At the r2SCAN+U+rVV10 level, rhombohedral Mn₃Na₂Br₈ [R3̄m] shows an energy separation to the next valence band of the same spin of 0.00 eV.
At the r2SCAN+rVV10 level, monoclinic BiAuSb [C2] shows a DOS at E_F of 0.32 per eV per atom.
At the r2SCAN meta-GGA level, rhombohedral Mo₃TiK₂O₁₂ [R3̄m] shows a m* of holes parallel to the (001) plane of 2.4 m_0 and a hole effective mass along c of 1.5 m_0.
According to r2SCAN meta-GGA, GdRu4Sn6 [I-42m] has a relative change in magnetic moment per unit volumetric strain, (dM/M)/(dV/V) of 0.09 and a bulk modulus under hydrostatic loading of 130 GPa.
At the r2SCAN meta-GGA level, orthorhombic Al₂BaSi₂ [Cmcm] shows a small-sphere absorption in water over the 400–700 nm range of 8.2 μm²/μm³ and a small-sphere absorption in water over the 700–1350 nm range of 2.0 μm²/μm³.
According to r2SCAN meta-GGA, orthorhombic Ga₈Ir₃Tb₃ [Immm] has an average interband ε₂ between 800 and 2500 nm of 31.
According to r2SCAN meta-GGA, tetragonal AlPd₄Sr₄ [P4₂/n] has an ε″ (interband, 3 eV) of 5.6 and an ε″ (interband, 5 eV) of 3.8.
At the HSE06 hybrid DFT level, monoclinic UBi₂Rb₂Se₆ [C2/m] shows a theoretical bandgap of 2.45 eV.
According to r2SCAN meta-GGA, the 121Sb Mössbauer spectrum of LiSbSiO5 [C2/c] has a Sb isomer shift relative to InSb of 9.59 mm/s, a Mössbauer quadrupole coupling of antimony of 2.86 mm/s, an electric field gradient (EFG) V_zz at antimony nuclei of -6.52 ×10²¹ V/m² and a Sb quadrupolar asymmetry parameter η_Q of 0.80.
According to HSE06 hybrid DFT, tetragonal Cu₂TbNdO₂Te₂ [P4mm] (remark: 4f levels left out) has a theoretical direct band gap of 2.52 eV, a theoretical E_g^SOC of 1.88 eV and a theoretical SOC-corrected minimum direct gap of 2.33 eV.
At the r2SCAN meta-GGA level, tetragonal Rh₆MoMg [P4/mmm] shows a plasma energy ħω_p of 4.97 eV, a r.m.s. Fermi speed of 3.53 ×10⁵ m/s, a λ × ρ_0 of 8.33 ×10⁻¹⁶ Ω m², an ω_p,min of 4.28 eV, a largest intraband plasma frequency of 5.28 eV and a ρλ along the most favorable axis of 7.53 ×10⁻¹⁶ Ω m².
According to HSE06 hybrid DFT, monoclinic CoAgKCl₆ [C2] has a largest unsigned sphere-projected magnetic moment among cobalt sites of 2.69 Bohr magnetons, a largest unsigned sphere-projected magnetic moment among silver sites of 0.63 Bohr magnetons and a largest unsigned sphere-projected magnetic moment among chlorine sites of 0.23 Bohr magnetons.
At the r2SCAN meta-GGA level, trigonal Y₃As₂P [P3̄m1] shows a small-sphere absorption in water over the 400–700 nm range of 12 μm²/μm³ and a small-sphere absorption in water over the 700–1350 nm range of 3.9 μm²/μm³.
At the r2SCAN meta-GGA level, rhombohedral NbCuO₃ [R3̄c] shows an energy separation between the two highest valence bands of 0.01 eV.
According to r2SCAN meta-GGA, monoclinic SnAu₂Ca₂ [C2/c] has a R at λ = 450 nm of 56 %, a R at λ = 550 nm of 62 %, a R at λ = 633 nm of 61 % and a R at λ = 650 nm of 61 %.
At the r2SCAN meta-GGA level, monoclinic BiPtPd₄ [C2/m] shows an unscreened intraband plasma energy of 3.79 eV, a lowest of the three principal unscreened plasma energies of 3.36 eV, a −ε_1/ε_2 at 633 nm of 0.41, a total solar absorptance of an opaque surface of 33 %, a T_lum (film thickness 10 nm) of 20 % and an average interband ε₂ between 800 and 2500 nm of 60.